{"compound": "B27-TiB", "system": "Hf atom occupying a Ti lattice site, substitution level 1/16", "method": "DFT-LDA", "remark": "doubtful: it includes the strain energy of another functional's geometry", "substitution energy [eV]": 0.43}
{"compound": "trigonal CdHg2STe2", "space_group": "P3m1, no. 156", "method": "PET-MAD-S 1.6 (machine-learned potential)", "remark": "without LO-TO splitting", "top optical phonon [cm-1]": 236}
{"compound": "C15 NbCr2", "system": "Ti atom occupying a Nb lattice site, substitution level 1/8", "method": "GGA-PBE", "density of states within about 0.4 eV of the Fermi level [states/eV per atom]": 0.958}
{"compound": "orthorhombic Pd2Ni3", "space_group": "Immm, no. 71", "method": "MEAM (force field)", "volume [Å³/atom]": 12.6}
{"compound": "CuPt-ordered InAs0.5Sb0.5", "method": "GGA-PBE", "density of states within about 0.4 eV of the Fermi level [states/eV per atom]": 0.039}
{"compound": "chalcopyrite CuTlSe2(110) surface", "system": "slab thickness = 8.3 Å", "method": "PBE+D3(BJ)", "electron affinity [eV]": 4.69}
{"compound": "ZrVC2", "space_group": "P4/mmm", "system": "under +1.5% of biaxial strain in the (001) plane", "method": "r2SCAN meta-GGA", "density of states within about 0.4 eV of the Fermi level [states/eV per atom]": 0.445}
{"compound": "tetragonal IrCuAl4", "space_group": "I422, no. 97", "system": "neutral B interstitial, cell size N_atoms = 24", "method": "GGA-PBE", "largest shift of a host atom [Å]": 0.439}